DFT results

O$_6$PbSnTi$_2$ [R3m] was studied in r²SCAN with the gap of HSE06, with independent particles, where its 633 nm k value of the film equals 0.00 and its index of refraction of the film at 633 nm equals 2.61.
Bi$_2$HgO$_4$ [C2/m] was studied in r²SCAN+rVV10 with the gap of HSE06, with independent particles, where its 633 nm k value of the film equals 0.00 and its index of refraction of the film at 633 nm equals 2.49.